HfTi₃Cu₂(110) [#99], 4.2 Å thick by vdW-DF3-opt1 (remark: doubtful: it includes the strain energy of another functional's geometry) => surface energy 2.08 J/m2
WAlO4 [C2/m], B substituting for O (site 2 of 3), 1 in 24 by LDA => net spin moment of the cell 1 μB, largest spin moment on one atom 0.618 μB
Zn₈SSe₇ [#156], neutral zinc monovacancy (VZn) (site 1 of 8), relative to the pure elements, supercell of 48 atoms by HSE06 (remark: doubtful: it includes the strain energy of another functional's geometry) => defect formation energy 4.46 eV
cadmium diphosphide (CdP₂) [#33], manganese at the phosphorus position (MnP) (site 2 of 2), 1 of 16 replaced by r2SCAN => net spin moment of the cell 4 μB, largest spin moment on one atom 3.719 μB
Zr2Co2Sn [Cmmm], (100) surface, 7.7 Å film by HSE06 => computed band gap 0.00 eV
Cd₄HgSeTe₄(010) [#8], 6.8 Å thick by r2SCAN+D3(BJ)+SOC (remark: doubtful: it includes the strain energy of another functional's geometry) => surface energy 0.37 J/m2
Zr₃TaSe₈ [#12] by PET-MAD-S 1.6 (machine-learned potential) (remark: doubtful: it includes the strain energy of another functional's geometry) => energy of formation -1.39 eV/atom
Ba₂TiSe₄ [#139] by optB88-vdW (remark: doubtful: it includes the strain energy of another functional's geometry) => energy of formation -1.72 eV/atom